Relaxed structures from a DFT study of these cases:
- an O vacancy with added N near the interface of HfO2/SiO2 on Si(001)
- an O vacancy near the interface of HfO2/SiO2 on Si(001)

They can include metastable forms and reference structures, such as a clean host or a free molecule. Learned potentials proposed many of the starting structures, and made any amorphous part.

A periodic cell (H4Hf33NO129Si122, charge +1), relaxed in r2SCAN:
289
Lattice="10.8885 0 0 0 10.8885 0 1.0762 -0.3654 37.9438" pbc="T T T"
O 2.832 2.782 0.132
O 8.291 8.166 0.176
Si 9.446 9.31 0.226
Si 4.02 3.899 0.255
Si 1.987 7.088 0.35
Si 1.576 1.777 0.395
Si 4.078 9.434 0.368
Si 7.5 1.842 0.538
Si 7.183 7.012 0.459
Si 9.167 3.627 0.565
Si 0.223 8.193 1.505
Si 2.811 0.097 1.576
Si 5.661 2.828 1.617
Si 8.476 0.068 1.68
Si 3.021 5.511 1.691
Si 5.61 8.244 1.692
Si 0.082 2.817 1.82
Si 8.292 5.431 1.76
Si 4.252 1.428 2.933
Si 1.54 4.214 3.03
Si 9.76 6.847 2.954
Si 1.508 9.582 2.958
Si 7.01 9.624 2.993
Si 6.907 4.156 3.121
Si 4.326 6.861 3.091
Si 9.765 1.35 3.16
Si 5.609 0.076 4.333
Si 2.905 2.791 4.328
Si 2.89 8.244 4.344
Si 8.375 8.22 4.318
Si 8.326 2.76 4.401
Si 0.188 5.548 4.394
Si 0.237 0.003 4.454
Si 5.627 5.525 4.495
Si 1.583 1.433 5.745
Si 6.953 1.414 5.731
Si 9.707 4.154 5.729
Si 1.535 6.907 5.734
Si 4.262 9.601 5.715
Si 9.7 9.556 5.742
Si 4.223 4.138 5.75
Si 7.035 6.899 5.766
Si 2.931 0.079 7.109
Si 8.334 0.057 7.064
Si 5.605 2.779 7.08
Si 11.076 2.796 7.083
Si 2.871 5.527 7.076
Si 8.368 5.511 7.121
Si 11.056 8.223 7.11
Si 5.632 8.253 7.096
Si 9.687 1.433 8.418
Si 6.962 4.132 8.432
Si 4.244 6.866 8.428
Si 1.531 9.601 8.433
Si 4.281 1.446 8.48
Si 1.532 4.179 8.451
Si 9.721 6.871 8.496
Si 6.997 9.618 8.46
Si 5.662 0.101 9.828
Si 11.047 0.076 9.765
Si 2.92 2.846 9.8
Si 8.315 2.775 9.796
Si 5.578 5.473 9.774
Si 2.89 8.237 9.784
Si 8.337 8.243 9.823
Si 11.078 5.512 9.852
Si 1.531 1.468 11.064
Si 9.663 4.141 11.145
Si 6.915 6.844 11.093
Si 4.27 9.609 11.103
Si 4.266 4.164 11.247
Si 1.567 6.883 11.202
Si 9.701 9.631 11.171
Si 6.988 1.456 11.251
Si 2.939 0.15 12.369
Si 11.036 2.757 12.433
Si 8.27 5.526 12.463
Si 5.574 8.197 12.461
Si 11.098 8.291 12.515
Si 8.342 0.066 12.599
Si 2.937 5.569 12.617
Si 5.627 2.811 12.653
Si 9.502 7.062 13.739
Si 1.649 9.688 13.738
Si 1.433 4.191 13.764
Si 7.056 9.378 13.826
Si 4.274 1.331 13.916
Si 9.754 1.412 13.908
Si 7.002 4.23 14.013
Si 4.259 6.998 14.047
N 8.242 8.16 14.508
Si 2.591 2.581 15.071
Si 10.73 5.422 15.05
Si 0.512 0.259 15.15
Si 8.684 3.048 15.185
Si 3.245 8.83 15.226
Si 5.199 10.339 15.178
Si 5.874 5.879 15.394
O 1.515 1.471 15.604
O 9.716 4.253 15.661
Si 7.693 7.361 15.882
H 0.598 6.083 16.137
O 3.119 3.322 16.414
O 8.198 2.22 16.504
O 11.128 10.314 16.538
H 5.559 -0.108 16.559
O 2.403 8.697 16.664
O 5.188 5.477 16.813
O 8.552 7.559 17.206
Si 1.166 9.38 17.51
O 6.577 3.587 17.919
Si 7.918 2.678 18.039
Si 2.671 3.299 17.976
O 1.154 3.896 18.111
O 10.158 5.793 18.143
O 11.026 8.258 18.078
Si 5.381 4.636 18.189
Si 9.741 7.326 18.342
O 2.735 1.791 18.529
O 9.32 3.354 18.535
O 3.912 4.12 18.656
O 1.822 10.216 18.725
Si 10.605 4.353 18.754
O 7.456 1.449 18.955
O 5.978 5.576 19.355
Si 2.066 0.721 19.541
O 9.017 7.632 19.757
O 0.609 1.34 19.93
O 6.736 10.013 20.004
Si 7.576 0.507 20.266
O 10.819 4.59 20.318
O 9.183 0.26 20.422
O 2.951 0.523 20.867
Si 6.434 5.171 20.867
Si 10.427 1.031 21.085
O 7.882 4.505 21.083
Si 9.226 7.956 21.34
Hf 6.037 8.774 21.367
O 5.324 4.135 21.471
O 6.448 6.641 21.564
O 10.398 8.938 21.611
O 7.117 1.171 21.654
O 3.279 5.722 21.68
Hf 9.74 4.425 21.907
O 4.182 8.187 21.852
O 10.037 2.384 21.958
O 7.893 8.554 22.144
O 2.889 3.102 22.161
Si 3.915 4.332 22.213
O 9.369 6.55 22.181
O 1.582 7.675 22.154
O 11.09 0.259 22.347
Si 3.046 7.159 22.377
O 5.41 10.256 22.596
Hf 3.174 1.009 22.789
Hf 0.735 9.21 23.149
O 11.32 4.791 23.185
O 2.624 9.926 23.293
Hf 7.602 6.622 23.415
Hf 6.608 0.825 23.555
O 4.927 1.926 23.59
O 1.623 1.787 23.75
O 6.49 4.981 23.84
O 3.858 4.564 23.869
Hf 10.463 1.505 23.994
O 8.432 1.948 24.035
O 8.882 4.831 24.002
O 3.377 7.187 24.052
O 5.896 7.601 24.07
Hf 1.868 3.8 24.208
Hf 4.458 9.183 24.166
O 11.498 7.801 24.673
O 10.664 10.562 24.748
Hf 10.455 6.014 24.77
O 8.768 7.445 24.836
O 6.243 10.129 24.907
Hf 7.516 3.575 25.043
Hf 5.051 5.894 25.004
O 3.735 0.308 25.069
O 11.024 3.042 25.278
O 1.403 5.454 25.498
O 6.594 1.647 25.562
Hf 4.555 2.173 25.731
O 2.735 2.986 25.927
O 5.599 3.985 25.948
Hf 2.178 7.294 26.036
O 3.732 8.752 26.055
O 6.723 6.247 26.328
O 3.78 6.003 26.526
O 8.614 9.756 26.544
O 9.818 5.975 26.641
Hf 8.313 7.574 26.823
Hf 10.533 10.397 26.812
Hf 6.833 10.626 26.78
O 1.465 0.753 26.86
O 8.01 3.739 26.928
O 1.295 9.098 26.884
Hf 3.029 10.456 26.926
O 9.931 1.431 27.041
Hf 0.952 2.692 27.188
O 4.699 0.876 27.365
O 6.505 8.795 27.568
Hf 6.524 4.902 27.912
O 9.986 7.935 28.04
O 1.966 6.888 28.089
O 7.274 1.115 28.209
O 10.401 3.89 28.22
O 2.251 3.775 28.338
Hf 8.889 2.472 28.394
O 4.914 3.662 28.473
Hf 3.398 5.45 28.516
O 8.036 6.16 28.565
Hf 9.97 5.831 28.773
O 5.24 6.375 28.862
O 2.78 9.708 28.881
O 10.631 10.319 28.887
Hf 0.85 8.495 28.992
Hf 5.604 1.868 29.217
O 0.931 1.848 29.353
O 7.309 3.453 29.413
Hf 5.768 8.318 29.401
O 5.415 10.474 29.669
O 3.733 1.497 29.907
O 11.085 6.919 30.125
Hf 2.357 2.954 30.219
O 9.287 1.869 30.29
O 2.91 5.1 30.396
O 7.388 8.201 30.371
Hf 3.612 10.355 30.533
Hf 10.904 0.475 30.601
O 9.54 4.662 30.739
O 4.403 8.461 30.897
O 0.927 9.351 30.896
O 5.852 2.494 31.244
Hf 7.93 3.236 31.405
O 1.946 0.853 31.611
O 1.05 3.679 31.663
Si 7.712 8.394 31.943
Si 10.575 4.5 31.961
O 3.496 3.368 32.082
O 7.065 4.921 32.067
Hf 11.164 7.856 32.142
O 9.171 7.827 32.206
O 9.879 0.081 32.288
O 2.392 7.203 32.264
O 7.461 9.939 32.322
Si 4.83 2.589 32.515
Hf 2.513 5.177 32.471
O 7.803 1.697 32.634
O 11.233 5.806 32.633
O 3.208 9.831 32.706
O 6.493 7.58 32.75
Si 8.404 0.237 32.928
O 4.261 1.107 32.894
O 4.715 5.934 32.948
Si 2.746 0.469 33
Hf 4.054 7.946 32.961
O 9.74 3.592 33.058
Si 6.366 5.928 33.084
O 5.44 3.317 33.841
O 11.196 8.728 33.922
O 1.917 0.778 34.316
O 2.422 5.201 34.433
O 7.178 5.829 34.496
O 8.25 0.066 34.553
Si 9.964 3.445 34.718
O 3.406 7.62 34.819
O 11.49 2.89 35.053
O 9.247 7.477 35.228
O 3.472 2.549 35.321
O 8.768 2.521 35.253
O 9.628 4.921 35.272
Si 10.743 8.152 35.348
Si 1.94 1.969 35.426
Si 5.099 2.807 35.366
Si 2.425 6.463 35.439
Si 7.792 1.251 35.55
O 6.179 1.578 35.527
Si 8.476 6.069 35.453
O 11.809 6.999 35.737
O 5.423 3.831 36.598
O 10.786 9.253 36.577
O 1.839 1.294 36.899
O 2.851 5.901 36.908
O 7.85 6.016 36.954
O 8.137 0.798 37.055
H 5.797 9.641 37.099
H 10.74 3.689 37.186
O 4.067 7.934 37.851

A periodic cell (H4Hf33NO129Si122, charge -1), relaxed in r2SCAN:
289
Lattice="10.8885 0 0 0 10.8885 0 1.0762 -0.3654 37.9438" pbc="T T T"
O 2.872 2.756 0.119
O 8.336 8.138 0.168
Si 9.482 9.293 0.243
Si 4.053 3.88 0.271
Si 1.612 1.759 0.412
Si 2.025 7.076 0.363
Si 4.122 9.414 0.409
Si 7.22 6.998 0.484
Si 7.531 1.826 0.557
Si 9.203 3.609 0.593
Si 0.264 8.179 1.531
Si 2.849 0.081 1.608
Si 5.696 2.812 1.643
Si 8.509 0.049 1.7
Si 3.053 5.493 1.707
Si 5.657 8.226 1.734
Si 0.125 2.798 1.845
Si 8.332 5.417 1.788
Si 4.294 1.412 2.972
Si 9.808 6.829 2.994
Si 1.551 9.562 2.994
Si 7.059 9.608 3.039
Si 1.586 4.192 3.065
Si 4.366 6.836 3.122
Si 9.806 1.327 3.186
Si 6.95 4.137 3.152
Si 5.655 0.064 4.382
Si 8.374 2.741 4.437
Si 2.954 2.776 4.376
Si 0.243 5.527 4.439
Si 2.937 8.223 4.384
Si 8.43 8.207 4.367
Si 0.28 -0.015 4.49
Si 5.672 5.504 4.532
Si 1.63 1.41 5.788
Si 7.006 1.403 5.785
Si 4.277 4.12 5.806
Si 9.759 4.129 5.776
Si 1.596 6.882 5.788
Si 7.083 6.879 5.803
Si 9.761 9.538 5.801
Si 4.31 9.581 5.765
Si 8.387 0.039 7.122
Si 0.242 2.767 7.139
Si 5.666 2.774 7.146
Si 2.942 5.513 7.148
Si 5.688 8.232 7.144
Si 2.975 0.058 7.163
Si 8.423 5.499 7.162
Si 0.235 8.199 7.172
Si 4.337 1.422 8.529
Si 9.742 1.404 8.49
Si 7.027 4.142 8.5
Si 1.588 4.158 8.504
Si 4.327 6.853 8.513
Si 1.602 9.566 8.514
Si 7.054 9.588 8.515
Si 9.773 6.85 8.551
Si 11.076 0.009 9.842
Si 2.987 2.833 9.85
Si 5.716 0.069 9.876
Si 8.383 2.783 9.854
Si 5.692 5.501 9.891
Si 11.131 5.49 9.905
Si 2.985 8.223 9.886
Si 8.392 8.217 9.896
Si 1.584 1.421 11.069
Si 9.706 4.155 11.23
Si 4.403 9.572 11.233
Si 7.038 1.445 11.262
Si 4.346 4.164 11.293
Si 1.612 6.867 11.252
Si 7.038 6.862 11.275
Si 9.726 9.569 11.296
Si 2.984 0.124 12.399
Si 11.09 2.701 12.433
Si 3.017 5.583 12.645
Si 11.112 8.185 12.633
Si 8.334 0.057 12.654
Si 5.719 2.803 12.678
Si 8.39 5.529 12.661
Si 5.741 8.23 12.699
Si 1.578 4.072 13.704
Si 1.687 9.64 13.741
Si 4.286 1.375 13.907
Si 9.796 1.375 13.912
Si 7.022 4.208 14.085
Si 9.784 6.851 14.079
Si 4.336 6.951 14.118
Si 6.997 9.683 14.172
Si 0.549 0.205 15.145
Si 2.627 2.532 15.058
Si 11.004 5.168 15.097
Si 8.742 3.014 15.183
Si 3.294 8.811 15.22
Si 5.061 10.493 15.249
O 8.085 9.218 15.333
Si 5.946 5.857 15.472
O 1.563 1.408 15.595
O 9.907 4.067 15.703
Si 8.465 7.708 15.932
N 7.134 6.781 16.112
H 0.93 5.747 16.19
O 3.063 3.296 16.424
O 8.171 2.217 16.499
H 5.342 0.067 16.639
O 11.182 10.272 16.552
O 5.001 5.303 16.711
O 2.479 8.672 16.676
Si 1.242 9.343 17.506
Si 7.851 2.703 18.002
Si 2.592 3.317 17.963
O 6.468 3.534 17.953
O 10.063 5.85 17.997
O 1.067 3.893 18.101
Si 5.274 4.614 18.124
Si 9.716 7.448 18.055
O 11.161 8.217 18.137
O 2.676 1.816 18.547
O 9.222 3.418 18.541
Si 10.508 4.437 18.643
O 3.812 4.128 18.688
O 1.896 10.197 18.726
O 7.449 1.455 18.932
O 5.882 5.562 19.302
Si 2.038 0.712 19.513
O 8.981 7.703 19.565
O 11.439 1.272 19.891
O 6.648 10.052 19.964
Si 7.516 0.525 20.228
O 10.735 4.692 20.224
O 9.108 0.231 20.446
Si 6.354 5.159 20.791
O 2.9 0.548 20.873
Si 10.371 1.014 21.045
O 7.804 4.514 21.076
Si 9.183 7.954 21.153
Hf 5.986 8.765 21.271
O 5.271 4.118 21.449
O 6.344 6.627 21.513
O 7.051 1.199 21.619
O 10.344 8.917 21.561
O 3.243 5.733 21.661
Hf 9.698 4.444 21.799
O 10.009 2.39 21.903
O 4.134 8.214 21.898
O 9.305 6.554 22.043
O 7.84 8.531 22.004
O 1.535 7.669 22.141
O 2.82 3.125 22.168
Si 3.872 4.337 22.188
O 11.027 0.255 22.326
Si 2.999 7.159 22.363
O 5.401 10.239 22.554
Hf 3.111 1.012 22.774
O 11.268 4.797 23.14
Hf 0.666 9.207 23.095
Hf 7.569 6.612 23.298
O 2.562 9.932 23.282
Hf 6.558 0.834 23.502
O 4.878 1.931 23.558
O 1.563 1.797 23.731
O 3.823 4.571 23.85
O 6.453 4.989 23.819
Hf 10.411 1.522 23.94
O 8.84 4.851 23.944
O 8.385 1.965 23.995
O 3.328 7.178 24.04
O 5.868 7.591 24.038
Hf 4.429 9.165 24.094
Hf 1.82 3.812 24.16
O 11.442 7.812 24.646
Hf 10.41 6.017 24.715
O 10.609 10.586 24.724
O 8.707 7.437 24.766
O 6.194 10.137 24.877
O 3.688 0.329 25.043
Hf 7.487 3.592 25.001
Hf 5.024 5.906 24.975
O 10.975 3.056 25.252
O 6.556 1.66 25.526
O 1.358 5.465 25.459
Hf 4.52 2.187 25.691
O 2.694 2.996 25.893
O 5.57 3.997 25.933
Hf 2.138 7.305 25.991
O 3.695 8.76 26.006
O 6.678 6.266 26.324
O 3.742 6.012 26.501
O 8.581 9.759 26.506
O 9.767 5.987 26.595
Hf 6.799 -0.247 26.733
O 1.434 0.763 26.844
Hf 8.28 7.576 26.759
Hf 10.503 10.406 26.773
O 7.977 3.748 26.898
O 1.264 9.11 26.852
Hf 3.004 10.463 26.877
O 9.904 1.439 27.029
Hf 0.923 2.705 27.143
O 4.668 0.89 27.336
O 6.469 8.819 27.545
Hf 6.492 4.909 27.885
O 9.96 7.942 27.998
O 1.923 6.894 28.057
O 7.243 1.129 28.176
O 10.371 3.906 28.192
O 2.221 3.789 28.311
Hf 8.858 2.488 28.364
O 4.885 3.674 28.466
Hf 3.364 5.468 28.483
O 8.01 6.165 28.542
Hf 9.942 5.852 28.731
O 5.207 6.392 28.842
O 2.762 9.709 28.847
O 10.604 10.326 28.866
Hf 0.822 8.508 28.959
Hf 5.577 1.872 29.193
O 0.912 1.864 29.344
O 7.284 3.465 29.396
Hf 5.749 8.332 29.376
O 5.386 10.49 29.655
O 3.708 1.504 29.89
O 11.049 6.94 30.099
Hf 2.343 2.973 30.192
O 9.262 1.873 30.261
O 2.883 5.116 30.373
O 7.366 8.218 30.357
Hf 3.576 10.359 30.507
Hf 10.885 0.487 30.572
O 9.529 4.659 30.733
O 4.388 8.473 30.879
O 0.925 9.361 30.87
O 5.84 2.496 31.23
Hf 7.916 3.244 31.382
O 1.93 0.857 31.602
O 1.046 3.685 31.652
Si 7.702 8.41 31.925
Si 10.568 4.503 31.951
O 3.497 3.386 32.059
O 7.065 4.928 32.069
Hf 11.158 7.87 32.124
O 2.387 7.213 32.249
O 9.165 7.849 32.182
O 9.873 0.091 32.269
O 7.454 9.955 32.312
Si 4.823 2.599 32.506
Hf 2.505 5.185 32.455
O 7.803 1.71 32.62
O 11.228 5.817 32.609
O 6.496 7.591 32.743
O 3.199 9.84 32.692
Si 8.402 0.25 32.919
O 4.247 1.12 32.882
O 4.72 5.947 32.938
Hf 4.049 7.956 32.945
Si 2.735 0.477 32.989
O 9.753 3.598 33.061
Si 6.37 5.94 33.086
O 5.437 3.317 33.836
O 11.189 8.724 33.912
O 1.919 0.784 34.313
O 2.432 5.212 34.417
O 8.258 0.077 34.543
O 7.183 5.844 34.499
Si 9.978 3.45 34.723
O 3.408 7.631 34.803
O 11.503 2.891 35.06
O 8.779 2.524 35.246
O 9.253 7.479 35.225
O 3.482 2.55 35.316
O 9.633 4.926 35.272
Si 10.75 8.152 35.35
Si 1.953 1.965 35.439
Si 5.11 2.807 35.369
Si 2.437 6.468 35.436
O 6.194 1.578 35.516
Si 8.481 6.073 35.467
Si 7.808 1.254 35.558
O 11.816 6.992 35.716
O 5.444 3.823 36.601
O 10.811 9.242 36.583
O 1.868 1.284 36.906
O 2.873 5.915 36.9
O 7.867 6.016 36.968
O 8.161 0.802 37.056
H 5.846 9.621 37.14
H 10.762 3.664 37.205
O 4.119 7.913 37.864

A periodic cell (H4Hf33NO129Si122, charge -1), relaxed in r2SCAN:
289
Lattice="10.8885 0 0 0 10.8885 0 1.0762 -0.3654 37.9438" pbc="T T T"
O 2.824 2.731 0.122
O 8.282 8.116 0.171
Si 9.435 9.263 0.249
Si 4.009 3.849 0.279
Si 1.566 1.731 0.408
Si 1.972 7.043 0.365
Si 4.066 9.386 0.411
Si 7.172 6.969 0.48
Si 7.483 1.794 0.559
Si 9.148 3.577 0.595
Si 0.206 8.139 1.532
Si 2.79 0.049 1.609
Si 5.641 2.771 1.644
Si 8.451 0.014 1.703
Si 2.995 5.458 1.708
Si 5.597 8.189 1.728
Si 0.068 2.76 1.84
Si 8.271 5.383 1.788
Si 4.231 1.377 2.972
Si 9.743 6.794 2.992
Si 1.486 9.529 2.991
Si 6.993 9.571 3.035
Si 1.521 4.157 3.06
Si 4.3 6.803 3.119
Si 9.744 1.294 3.184
Si 6.886 4.101 3.151
Si 5.586 0.023 4.378
Si 2.884 2.738 4.37
Si 8.306 2.702 4.435
Si 0.171 5.487 4.433
Si 2.867 8.188 4.38
Si 8.357 8.165 4.364
Si 5.595 5.461 4.526
Si 0.209 10.834 4.489
Si 1.557 1.375 5.782
Si 6.934 1.361 5.781
Si 4.201 4.077 5.803
Si 9.684 4.092 5.771
Si 1.518 6.846 5.779
Si 6.998 6.838 5.794
Si 4.235 9.544 5.76
Si 9.683 9.499 5.795
Si 8.306 -0.007 7.121
Si 5.585 2.722 7.144
Si 11.05 2.727 7.132
Si 8.327 5.449 7.149
Si 2.857 5.471 7.134
Si 5.606 8.191 7.139
Si 2.898 0.022 7.155
Si 11.037 8.156 7.163
Si 4.261 1.369 8.535
Si 9.659 1.365 8.48
Si 1.504 4.119 8.495
Si 6.942 4.085 8.499
Si 4.237 6.809 8.496
Si 9.662 6.81 8.526
Si 1.513 9.535 8.494
Si 6.966 9.545 8.517
Si 10.993 -0.024 9.831
Si 2.909 2.793 9.839
Si 5.628 0.008 9.899
Si 8.284 2.71 9.859
Si 10.999 5.437 9.866
Si 5.596 5.452 9.869
Si 2.887 8.185 9.854
Si 8.297 8.171 9.896
Si 1.507 1.384 11.058
Si 9.603 4.091 11.218
Si 1.457 6.849 11.169
Si 4.299 9.492 11.239
Si 6.958 1.374 11.3
Si 4.262 4.123 11.285
Si 6.927 6.806 11.262
Si 9.626 9.55 11.278
Si 2.91 0.086 12.384
Si 11.003 2.651 12.423
Si 2.83 5.548 12.521
Si 8.271 5.461 12.636
Si 11.011 8.177 12.597
Si 8.239 -0.039 12.714
Si 5.641 2.763 12.693
Si 5.619 8.125 12.72
Si 1.474 4.052 13.677
Si 1.581 9.639 13.728
Si 4.232 1.306 13.903
Si 9.738 1.314 13.917
Si 9.635 6.844 13.991
Si 4.004 6.927 14.047
Si 6.981 4.116 14.125
Si 6.966 9.449 14.205
Si 2.594 2.532 15.023
Si 10.905 5.208 15.046
O 4.46 5.792 15.139
Si 0.51 0.219 15.167
Si 8.733 2.976 15.174
Si 3.189 8.827 15.197
Si 5.037 10.404 15.228
O 1.52 1.433 15.601
Si 8.129 7.81 15.594
O 9.848 4.089 15.682
Si 5.936 5.521 15.819
N 6.867 6.851 15.983
H 0.841 5.824 16.111
O 3.095 3.324 16.349
O 8.194 2.225 16.525
H 5.266 -0.03 16.632
O 11.167 10.304 16.586
O 2.434 8.681 16.68
O 8.997 8.165 16.983
Si 1.275 9.434 17.542
Si 2.698 3.482 17.902
Si 7.987 2.694 18.05
Si 5.512 4.688 17.998
O 10.116 5.97 18.029
O 1.174 4.072 18.065
O 6.573 3.457 18.177
Si 9.835 7.559 18.22
O 11.253 8.347 18.324
O 9.351 3.481 18.5
O 3.95 4.364 18.466
O 2.787 2.036 18.616
Si 10.598 4.54 18.639
O 2.026 10.375 18.632
O 7.713 1.393 18.944
O 6.044 5.64 19.242
Si 2.144 0.854 19.487
O 9.055 7.754 19.674
O 0.631 1.345 19.873
O 6.779 10.043 19.989
O 10.806 4.753 20.228
Si 7.661 0.504 20.264
O 9.24 0.199 20.552
Si 6.439 5.188 20.744
O 2.997 0.614 20.841
Si 10.503 1.04 21.063
O 7.883 4.537 21.076
Si 9.241 7.988 21.261
Hf 6.06 8.765 21.276
O 5.322 4.166 21.385
O 6.423 6.638 21.511
O 7.142 1.21 21.62
O 3.284 5.758 21.659
O 10.378 8.967 21.683
Hf 9.771 4.465 21.804
O 10.105 2.411 21.918
O 4.207 8.222 21.902
O 2.886 3.15 22.145
O 9.382 6.57 22.104
O 1.602 7.712 22.145
O 7.886 8.541 22.083
Si 3.937 4.363 22.161
O 11.228 0.309 22.321
Si 3.059 7.183 22.368
O 5.485 10.24 22.555
Hf 3.167 1.043 22.752
O 11.335 4.817 23.147
Hf 0.764 9.246 23.139
Hf 7.615 6.602 23.321
O 2.669 9.959 23.28
Hf 6.626 0.84 23.497
O 4.935 1.928 23.548
O 1.657 1.84 23.766
O 3.896 4.584 23.83
O 6.507 4.976 23.826
Hf 10.497 1.555 23.945
O 8.462 1.966 24.004
O 8.901 4.849 23.955
O 3.383 7.192 24.046
O 5.921 7.584 24.054
Hf 4.502 9.18 24.105
Hf 1.898 3.847 24.17
Hf 10.465 6.036 24.719
O 11.506 7.832 24.665
O 10.684 10.612 24.718
O 8.759 7.437 24.782
O 6.261 10.143 24.88
Hf 7.55 3.59 25.01
Hf 5.077 5.905 24.983
O 3.755 0.338 25.074
O 11.034 3.077 25.257
O 6.613 1.666 25.521
O 1.414 5.483 25.467
Hf 4.572 2.189 25.694
O 2.76 3.027 25.906
O 5.628 4 25.945
Hf 2.198 7.318 26.006
O 3.753 8.772 26.017
O 6.73 6.27 26.329
O 3.795 6.015 26.508
O 8.647 9.764 26.507
O 9.824 5.993 26.601
Hf 6.869 -0.241 26.734
O 1.493 0.778 26.847
Hf 8.333 7.577 26.77
Hf 10.563 10.423 26.775
O 8.03 3.752 26.908
O 1.319 9.123 26.865
Hf 3.063 10.475 26.894
O 9.957 1.451 27.028
Hf 0.974 2.717 27.147
O 4.723 0.911 27.353
O 6.524 8.833 27.551
Hf 6.539 4.912 27.887
O 10.007 7.94 28.013
O 1.981 6.907 28.068
O 7.294 1.133 28.18
O 10.421 3.91 28.199
O 2.263 3.794 28.32
Hf 8.908 2.491 28.372
O 4.926 3.688 28.474
Hf 3.415 5.468 28.493
O 8.056 6.165 28.545
Hf 9.987 5.852 28.739
O 5.253 6.4 28.845
O 2.805 9.719 28.866
O 10.648 10.333 28.861
Hf 0.864 8.51 28.969
Hf 5.618 1.879 29.192
O 0.943 1.865 29.345
O 7.322 3.459 29.399
Hf 5.782 8.34 29.375
O 5.432 10.5 29.664
O 3.746 1.513 29.891
O 11.095 6.934 30.107
Hf 2.372 2.972 30.195
O 9.299 1.876 30.27
O 2.92 5.117 30.378
O 7.395 8.206 30.356
Hf 3.627 10.372 30.519
Hf 10.916 0.487 30.576
O 9.552 4.662 30.733
O 4.428 8.48 30.889
O 0.935 9.361 30.879
O 5.864 2.502 31.235
Hf 7.942 3.241 31.386
O 1.957 0.857 31.597
O 1.066 3.688 31.65
Si 7.722 8.398 31.926
Si 10.587 4.503 31.953
O 3.512 3.38 32.064
O 7.079 4.924 32.063
Hf 11.174 7.868 32.13
O 2.403 7.215 32.249
O 9.182 7.833 32.184
O 9.894 0.086 32.269
O 7.476 9.945 32.305
Si 4.841 2.598 32.506
Hf 2.524 5.185 32.452
O 7.821 1.701 32.616
O 11.245 5.815 32.616
O 6.513 7.584 32.744
O 3.217 9.836 32.698
Si 8.421 0.241 32.913
O 4.266 1.114 32.877
O 4.729 5.943 32.931
Si 2.751 0.474 32.988
Hf 4.063 7.953 32.95
O 9.763 3.594 33.056
Si 6.379 5.932 33.079
O 5.44 3.316 33.843
O 11.185 8.722 33.92
O 1.919 0.776 34.302
O 2.442 5.199 34.413
O 8.264 0.064 34.537
O 7.18 5.826 34.495
Si 9.975 3.438 34.719
O 3.416 7.614 34.807
O 11.5 2.882 35.056
O 8.776 2.51 35.239
O 9.246 7.461 35.225
O 3.477 2.531 35.314
O 9.63 4.912 35.272
Si 1.945 1.952 35.433
Si 5.104 2.793 35.37
Si 2.437 6.453 35.432
Si 10.742 8.137 35.35
Si 7.803 1.239 35.547
O 6.189 1.563 35.505
Si 8.474 6.055 35.465
O 11.815 6.981 35.707
O 5.422 3.795 36.615
O 10.786 9.215 36.594
O 1.841 1.262 36.893
O 2.848 5.884 36.897
O 8.142 0.781 37.047
O 7.843 5.989 36.958
H 5.788 9.595 37.142
H 10.704 3.627 37.205
O 4.057 7.889 37.871
